Simulation summary

## glassy In₀.₈₁Zn₀.₁₉O₁.₄₁
r²SCAN+rVV10 results
remark: a learned potential made the glass
density: 6.741 g/cc
E-modulus: 111 GPa
mean number of nearest neighbours around a cation: 5.39
mean nearest-neighbour bond distance: 2.139 Å
energy of formation: -1.74 eV/atom